Formula & Space group & Method & Result \\
\hline
Ni5CuGa2 & Pbam & r²SCAN & electrons per atom (filled shells, Ga 4p) 2.5; band centre from the Fermi level (filled shells, Ga 4p) -4.30 eV \\
Sr6Co(CN2)2N3 & P21212 & r²SCAN & electron density of states mass 1.1 m_e; effective density of conduction states at 300 K 2.9e+19 per cm³; distance to the next conduction band of its spin 0.04 eV; hole mass 3.7 m_e; hole density of states mass 6.5 m_e; effective density of valence states at 300 K 4.1e+20 per cm³ \\